Simulation summary

In on Ti's site in amorphous Ti47N33O20 (mean over sites) was studied in PBEsol on r2SCAN geometries (remark: not checked against measurements; a learned potential made the glass), where its E_sub with μ_In and μ_Ti set to the bulk elements equals 5.28 eV.
An O atom (of a hydroxyl; neighbours Zn at 1.98 Å (which has 4 O), In at 2.21 Å (3 O); H at 0.980 Å; 0.98 Å from the defect) at interstitial H (charge -1; as a hydroxyl; nearest metals Zn at 2.4 Å, In at 2.5 Å, Zn at 2.6 Å, In at 2.8 Å and In at 3.1 Å) in amorphous In-Zn mixed oxide with a molar In-to-Zn ratio of 2:1 was studied in HSE06 on r2SCAN geometries (remark: such values missed their lab check; a learned potential made the glass; metals trap two of the electrons, and in HSE06 such forms are almost never as stable as charge +1; includes a lasting rearrangement of the glass), where its ¹⁷O NMR quadrupolar coupling parameter C_Q equals -5.47 MHz and its asymmetry parameter of the nuclear quadrupole interaction equals 0.77.
gaseous BMe2(Me-amd) (name: (N,N'-dimethylacetamidinato)dimethylborane) was studied in CCSD(T)//ωB97X-D3(BJ) (remark: not checked against measurements; the ion is at best metastable), where its negative-ion vertical detachment energy equals 0.45 eV.
An In atom (bonded to 6 O; 3.89 Å from the defect) at interstitial H (charge -1; as H on metal; nearest metals In at 1.9 Å, In at 2.0 Å, Zn at 2.5 Å, In at 3.0 Å and In at 3.6 Å) in a-In–Ga–Zn–O with cation ratio In:Ga:Zn = 10:1:1 was studied in HSE06 on r2SCAN geometries (remark: such values missed their lab check, which had only other elements; a learned potential made the glass; usually not the lowest form at this charge; the sign means little, as η is near 1), where its QCC C_Q for In-115 equals -180 MHz.
Within HSE06 on r2SCAN geometries, an O atom (bonded to 2 In and 1 Zn; 3.71 Å from the defect) at an O vacancy (charge 0; the missing O was bonded to 1 In and 3 Zn; nearest metals In at 1.8 Å, Zn at 1.9 Å, Zn at 2.1 Å, Zn at 2.7 Å and Zn at 3.7 Å) in a-In–Ga–Zn–O with cation ratio In:Ga:Zn = 5:1:6 (remark: such values missed their lab check; a learned potential made the glass; the sign means little, as η is near 1) is found to have a ¹⁷O NMR quadrupolar coupling parameter C_Q of -4.92 MHz.
Within PBEsol on r2SCAN geometries, a Co dopant on a Si site (CoSi) in ZrSi₂ (zirconium disilicide) (Cmcm, No. 63) (most favorable crystallographically distinct site, rich conditions limited only by the pure elements or spontaneous vacancies, no other intermetallics or compounds included) (remark: not checked against measurements) is found to have a solution energy of Co under Zr-rich conditions, relative to bulk Co of -0.37 eV and a solution energy of Co under Si-rich conditions, relative to bulk Co of 0.77 eV.
the aqueous cleavage of the Si-C bond of Si(OH)3-CH3 (a cluster model of a low-k organosilicate) by F⁻ (4 further explicit waters, etchant at 1 mol/L, associative path) was studied in ωB97M-V/C-PCM//B3LYP-D4 (remark: this method missed its lab check), where its Gibbs energy of activation at 25 °C taken as the largest increase from the reactants or any preceding minimum equals 154.6 kJ mol⁻¹ and its decadic logarithm of the Eyring–Polanyi rate per bond in s⁻¹ at 25 °C with etchant at 1 mol dm⁻³ equals -14.3.
the reaction AlH3(N(CH3)3)* → AlH2(N(CH3)3)* + H* on Al-terminated γ-TiAl(110) precovered with 6.6 I per nm² (surface cell area 1.37 nm²) was studied in harmonic transition-state theory on optB88-vdW//rev-vdW-DF2 (remark: the same calculation in rev-vdW-DF2 missed its lab check on clean surfaces' barriers; the surface itself rearranges; the layer rearranges into a higher form than its reference, and a lower one may exist; may include a further rebuilding of the surface; any barrier to entering the layer is left out; no saddle was found on the path; may be too fast, as any rise to the separated fragments isn't counted), where its common logarithm of the reaction probability per surface collision from the gas phase at 300 °C, layer blocking not included equals 0.0.
A surface Al atom (bonded to 3 O, and to N of the adsorbate; 0.3 Å above the adsorbate-free surface's top heavy atom) beside intact adsorbed HNEt2 on bare α-Al2O3(0001) (coverage 0.73 per nm²) was studied in HSE06 ΔSCF on r2SCAN+rVV10 geometries, where its aluminum 2p3/2 core-electron binding energy shift (ΔCEBE) from the same level in the substrate equals -0.45 eV.
Within ωB97X-D3(BJ), the gas-phase oxidative addition Rh(EtCp)(CO) + CH3CH2I → Rh(C2H5)(EtCp)I(CO) is found to have a Hirshfeld partial charge on Rh in the reaction product of 0.34 e.
gaseous SiOI2 (name: diiodooxosilicon) was studied in binary-encounter-Bethe (BEB) theory on G0W0 levels//ωB97X-D3(BJ) (remark: not checked against measurements), where its Maxwellian electron-impact ionization rate coefficient at Te = 2 eV equals 4.5e-16 m³/s, its Maxwellian electron-impact ionization rate coefficient at Te = 3 eV equals 3.8e-15 m³/s, its Maxwellian electron-impact ionization rate coefficient at Te = 5 eV equals 2.4e-14 m³/s and its Maxwellian electron-impact ionization rate coefficient at Te = 10 eV equals 1.1e-13 m³/s.
A neutral Bi atom on Si's site in clean Si(001)-2x1 with its in-plane lattice constant changed by +1.5% (2.44 nm² surface cell) was studied in HSE06-D3(BJ)//r2SCAN+rVV10 (remark: r2SCAN+rVV10 missed its lab check; its electronic state is in doubt; the reference's carrier lies at the surface, so it depends on that one's depth), where its E(layer 6) − E(layer 9) equals -0.15 eV.
The band of the antisymmetric Hf-O stretch of O bonded to three Hf (the 3rd highest in wavenumber of 3 such; one mode per cell) at the reacting site after the step O-H* + O-HfCl3* → (O)2HfCl2* + HCl (earlier: HfCl4 binds at O-H and loses Cl as HCl; one surface proton had also moved) on HfO₂(001) (monoclinic, hydroxylated, 7.6 bridging OH/nm²) (cell area 1.1 nm²) was studied in r2SCAN+rVV10 (remark: such values missed their lab check in r2SCAN+rVV10; the product may have lower forms; less sure, as it couples to atoms that were held), where its ω_harm equals 599 cm-1.
Within binary-encounter-Bethe (BEB) theory on G0W0 levels//ωB97X-D3(BJ), gaseous Mg(NEt2)(OH) (name: (diethylamido)(hydroxo)magnesium) (remark: not checked against measurements) is found to have an electron-impact total ionization cross section (TICS) at 8 eV of 0.0740 Å², an electron-impact total ionization cross section (TICS) at 10 eV of 0.524 Å², an electron-impact total ionization cross section (TICS) at 12 eV of 1.26 Å², an electron-impact total ionization cross section (TICS) at 15 eV of 3.32 Å², an electron-impact total ionization cross section (TICS) at 20 eV of 7.59 Å² and an electron-impact total ionization cross section (TICS) at 30 eV of 13.7 Å².
Within rev-vdW-DF2, the reaction Ir(C2H4)2(Cp)* → Ir(cyclo[CCHCHCHCH])(C2H4)2* + H* on Si-terminated IrSi(011) (axes b < a < c) (remark: the barrier may be far too high, as the path may not begin at the reactant's lowest pose) is found to have a zero-point energy correction to the forward activation energy of -0.15 eV.
ZrO₂ (polar orthorhombic, No. 29) doped with La and Ta on 6.25% and 6.25% of the cation sites respectively (Zr₂₈La₂Ta₂O₆₄ SQS (one configuration), (001) film strained biaxially by -2%, collective polarization reversal, anions crossing the cation planes, Pbcm-mediated) was studied in PBEsol (remark: not checked against measurements), where its ΔEsw (switching barrier) equals 108.1 meV per formula unit, its energy of the switched state referenced to the as-built state, dopants staying on the same sites equals -0.4 meV per formula unit and its Ps along c (ΔP/2) equals 66.9 μC/cm².
diffusion of subsurface H toward the stepped Ir(211) surface (θ_H = 15.1 nm⁻² (11 atoms/cell), least-bound atom, IS: lowest minimum at depth 2.15–4.3 Å, FS: lowest subsurface minimum at depth ≤ 2.15 Å, rest of the adlayer still adsorbed) was studied in RPBE on rescaled rev-vdW-DF2 geometries (remark: not checked against measurements; not the effective barrier, as the route passes a lower minimum that would trap the atom), where its saddle-point energy relative to the initial site, ZPE not included equals 0.20 eV.
A Ta dopant on an In site (TaIn) in ZB indium phosphide (total magnetization (μB): 0 for q = +2, 1 for q = +1) was studied in DD-r2SCAN (remark: such values missed their lab check), where its spectral width of the emission at T = 0 K (h⁺ capture, initial q = +1) equals 0.14 eV.
Within harmonic transition-state theory on r2SCAN+rVV10//rev-vdW-DF2, the reaction H2* → 2 H* on Al-terminated Al3Ta(110) precovered with 21.5 H per nm² (surface cell area 1.4 nm²) (remark: the same calculation in rev-vdW-DF2 missed its lab check on clean surfaces' barriers; the barrier may be too high, as the path starts above the reactants' lowest state; the layer rearranges into a higher form than its reference, and a lower one may exist; the layer is metastable) is found to have a log10 of the forward rate constant in s⁻¹ at 200 °C of -3.2, a log10 of the forward rate constant in s⁻¹ at 300 °C of -0.9, a log10 of the forward rate constant in s⁻¹ at 400 °C of 0.8 and a common logarithm of the reaction probability per surface collision from the gas phase at 300 °C, layer blocking not included of -13.1.
Within RPBE//rev-vdW-DF2, *Al(CH₃)₃Cl + *Cu → *Al(CH₃)₂Cl + *Cu(CH₃) on CuAl(001) (η2, Al/Cu-terminated, cell axes b < c < a) (remark: this method puts whole depositions too far uphill) is found to have a reaction energy relative to isolated adsorbed species, without coadsorbate interactions of -0.66 eV.
Within transition-state theory with Eckart tunneling on PW6B95-D3(BJ)//ωB97X-D3(BJ), the homogeneous gas-phase protolytic reaction between Ta(CH₃)₃Cl₂ and HCOOH producing Ta(HCOO)(CH₃)₂Cl₂ and CH₄ (remark: the same calculation in ωB97M-V missed its lab check on rates) is found to have a log10 of the bimolecular rate constant in cm³/(molecule·s) at 100 °C (high-pressure limit) of -17.6, a log10 of the bimolecular rate constant in cm³/(molecule·s) at 200 °C (high-pressure limit) of -17.2, a log10 of the bimolecular rate constant in cm³/(molecule·s) at 300 °C (high-pressure limit) of -16.9 and a log10 of the bimolecular rate constant in cm³/(molecule·s) at 400 °C (high-pressure limit) of -16.6.
Within ωB97X-D3(BJ), the transition state for the protolysis reaction RuF₅ + (CH₃)₂NNH₂ → Ru(CH₃N(CH₃)NH)F₄ + HF in the gas phase (quartet surface) is found to have a magnitude of the imaginary vibrational frequency of 551 cm-1, a q_Hirshfeld (first reactant fragment) of -0.71 e and a net spin population on the first reactant fragment of 2.12.
A Cd dopant on a Ti site (CdTi) in tetragonal strontium titanate (I4/mcm, No. 140) (charge -1, spin 1/2, about C1 symmetry, nucleus: Cd with 6 O at 2.14 to 2.22 Å, part of the defect, 4.38 Å from the atom with the most spin) was studied in r2SCAN on HSE06 geometries (remark: this charge is never the stable one; some of the distortion may be the host's own), where its atomic spin population (Voronoi partitioning) equals 0.037 electrons.
Cr diffusing by the vacancy mechanism in MoP (molybdenum phosphide) (P6̄m2, No. 187) (substituting for Mo, as a complex with a vacant Mo site) was studied in RPBE on r2SCAN geometries, where its magnetic moment of Cr in the lowest-energy state equals 0 μB.